With PBE, we obtain for LaMgO₄Y (space group I4mm) an E_f of -3.14 eV per atom.
With r2SCAN, we obtain for MnP-type FeAs (space group Pnma) (remark: doubtful: it includes the strain energy of another functional's geometry) an E_f of -0.10 eV per atom. Experiment gives it a formation enthalpy of -43.51 kJ/mol (westerveldite, 298.15 K).
Calculations on O₃SnSr (space group Imma) with PBEsol yield an E_f of -2.33 eV per atom.
Calculations on Pb3STe2 (space group I4/mmm) with PBEsol yield an E_f of -0.39 eV per atom.
With PET-OMAD-S (machine-learned potential), we obtain for AgAlLi₂ (space group F-43m) an E_f of -0.24 eV per atom.
Calculations on cubic perovskite CaMoO₃ with PBEsol yield an E_f of -2.40 eV per atom. Experiment gives CaMoO3 (Pnma) a formation enthalpy of -1238 kJ/mol.
With revPBE, we obtain for MgZnO2 (space group R3m) (remark: doubtful: it includes the strain energy of another functional's geometry) an E_f of -1.87 eV per atom.
With PBEsol, we obtain for PbHg4SeTe4 (space group R3m) an E_f of -0.12 eV per atom.
With PET-OMAD-S (machine-learned potential), we obtain for Cl₄IK₅ (space group P4/mmm) an E_f of -1.78 eV per atom.
Calculations on PtRuS₄ (space group Cmmm) with PBEsol yield an E_f of -0.22 eV per atom.
With r2SCAN, we obtain for GeHg₂Se₄ (space group Ama2) (remark: doubtful: it includes the strain energy of another functional's geometry) an E_f of -0.17 eV per atom.
Calculations on TaNbO5 (space group Pmn21) with RPBE (remark: doubtful: it includes the strain energy of another functional's geometry) yield an E_f of -2.60 eV per atom.
With r2SCAN+D3(BJ), we obtain for Hg₄SeTe₄Zn (space group R3m) an E_f of -0.24 eV per atom.
Calculations on wurtzite CdS (space group P6₃mc) with optB88-vdW yield an E_f of -0.74 eV per atom. Measurements on CdS (P63mc) find a formation enthalpy of -161.9 kJ/mol, or -0.839 eV/atom (single crystal, 298 K).
Calculations on Ge₂SiZr (space group Amm2) with PET-OMat-S (machine-learned potential) yield an E_f of -0.09 eV per atom.
Calculations on ReS₂Te₂Zr (space group P-6m2) with rev-vdW-DF2 yield an E_f of -0.44 eV per atom.
Calculations on Al₂InS₆Sc (space group Cm) with PBEsol yield an E_f of -1.13 eV per atom.
Calculations on SnMoO5 (space group Pmn21) with PBEsol yield an E_f of -1.75 eV per atom.
With r2SCAN, we obtain for HfTaV2S8 (space group P2/m) (remark: doubtful: it includes the strain energy of another functional's geometry) an E_f of -1.11 eV per atom.
With r2SCAN, we obtain for AgBr₄CuRb (space group I-4m2) (remark: doubtful: it includes the strain energy of another functional's geometry) an E_f of -0.87 eV per atom.
Calculations on IrLaO₄Rb (space group I4mm) with MACE-MPA-0 (machine-learned potential) yield an E_f of -1.89 eV per atom.
Calculations on N₅Nb₃ (space group Cmcm) with revPBE yield an E_f of -0.99 eV per atom.
With PBE, we obtain for BaLaLi₁₀ (space group Pmmm) an E_f of 0.09 eV per atom.
Calculations on BiIn (space group P6₃/mmc) with PW91 (remark: doubtful: it includes the strain energy of another functional's geometry) yield an E_f of 0.08 eV per atom.
Calculations on C₃Nb₃SiTi (space group P3m1) with MACE-MPA-0 (machine-learned potential) yield an E_f of -0.65 eV per atom.
Calculations on Al₂NP (space group P3m1) with PBE yield an E_f of -0.68 eV per atom.
Calculations on NNa₂NbO₆ (space group R32) with PBEsol yield an E_f of -1.43 eV per atom.
With PET-OMat-S (machine-learned potential), we obtain for NTe₃Y₃ (space group P-62m) an E_f of -1.43 eV per atom.
With r2SCAN, we obtain for Ag₃Si₂Zn₃ (space group Pmm2) an E_f of 0.24 eV per atom.
Calculations on GaInSb₂ (space group P3m1) with PBEsol yield an E_f of -0.06 eV per atom.
With SevenNet-0 (machine-learned potential), we obtain for KBi2 (space group Fd-3m) an E_f of -0.32 eV per atom.
Calculations on AlAs₃Ga₃N (space group Cm) with PET-OMAD-S (machine-learned potential) yield an E_f of -0.30 eV per atom.